CuKS (space group Pnma) / r²SCAN+rVV10 / K_0: 20 GPa
Be7Cu2O9 (space group P-4b2) / r²SCAN+U / K_0: 219 GPa
CaCO3 (space group P-1) / r2SCAN / K_0: 64 GPa; vs lab value: CaCO3 (calcite, R-3c): bulk modulus = 74.68 GPa (298 K, adiabatic, Hill average of single-crystal stiffnesses, ultrasonic pulse)
ScSbO4 (space group P2/c) / r2SCAN / K_0: 182 GPa